DFT results

Within r2SCAN+rVV10, the band of the O-H stretch of hydrogen-bonded OH bonded to Si (one mode per cell) at the reacting site after the step Zr-O-H* + HfCl4 → Zr-O-HfCl3* + HCl (earlier: ZrCl4 binds at O-H and loses Cl as HCl, then H2O replaces the grafted group's Cl with OH, releasing HCl (three times)) on α-cristobalite SiO2(101) with a single-silanol density of 4.9 nm⁻² (1.6 nm² cell) (remark: such values missed their lab check in r2SCAN+rVV10; the product may have lower forms; rough for a hydrogen-bonded group) is found to have an anharmonicity-corrected wavenumber (Morse model) of 3315 cm⁻¹.